Simulation summary

According to r2SCAN, CaPbS2 (R-3m) has an average volume per atom of 25.1 A^3/atom.